Simulation summary

r²SCAN gives Cu substituting for Co in Nb2Cr3Co (R-3m) (1 in 4) a lattice constant a of 4.744 Å, a lattice constant c of 12.41 Å, a mean distance from the doped site to its 6 nearest neighbours of 2.500 Å and a change in volume per atom of 0.444 %.

HSE06 predicts that the (110) surface of TaPdZn2 (P4/mmm) (10.1 Å film) (remark: doubtful: it includes the strain energy of another functional's geometry) has a surface energy of 1.83 J/m².

PBEsol gives Ca-site La (La_Ca) in CaPd₃Au₂ intermetallic (No. 191) (1 in 6) a substitution energy of -1.12 eV.

PBEsol gives a thin (11-20)-oriented layer of Y₃C₂ (yttrium carbide) (about 7 Å thick) a work function of 2.52 eV.

PET-OMAD-S (machine-learned potential) gives a neutral vacancy on the Pd sublattice (V_Pd) in PtPdSi₂ (platinum palladium silicide) (No. 11) (32-atom cell, from the pure elements) a defect formation energy of 1.90 eV.

HSE06 gives the (110) surface of MoPt (Pmma) (8.1 Å film) a calculated band gap of 0.00 eV.

PBEsol gives Au₈Cu intermetallic (No. 139) an energy of formation of -0.01 eV per atom.

r²SCAN+rVV10 predicts that In-site Sb (Sb_In) (site 3 of 3) in Pt₃In₂ intermetallic (No. 194) (1 in 16) has a density of states within about 0.4 eV of the Fermi level of 0.236 states/eV per atom.

HLE17 predicts that Mg-site Sb (Sb_Mg) (site 1 of 2) in magnesium pyrosulfate (No. 2) (25% Sb) has a net spin moment of the cell of 1 μB and a largest spin moment on one atom of 0.463 μB.

PBEsol predicts that a neutral vacancy on the La sublattice (V_La) in CaLa₂SbN (No. 123) (30-atom cell) has a density of states within about 0.4 eV of the Fermi level of 0.589 states/eV per atom.

r²SCAN gives a neutral vacancy on the Sr sublattice (V_Sr) in SrYPb₆ intermetallic (No. 225) (32-atom cell) a mean outward shift of the defect site's first shell of neighbours of -0.148 Å and a largest shift of a host atom of 0.148 Å.

DSH gives Sc4Al3N7 (R3m) a calculated widest gap near the Fermi level of 1.661 eV and a calculated gap between filled and empty levels of 1.661 eV.